Within PBE, Mg₂SnSiAs₄ (space group #82) ((110) in-plane biaxial strain of -3%, no out-of-plane cell relaxation) is found to have a theoretical energy band gap of 1.46 eV.
Fe2CoNi (space group P2/m) was studied in r2SCAN, where its magnetization M equals 2.05 μB/atom.
Within SevenNet-0 (machine-learned potential), rock-salt TiN (space group Fm-3m) (-2.4% uniaxial strain along [111]) is found to have a strain-induced change in total energy of 4.436 meV per atom and a uniaxial tensile stress (negative in compression) of -6.113 GPa.
the Ti-In compound TiIn (space group #123) was studied in PBEsol, where its E_f equals -0.22 eV per atom.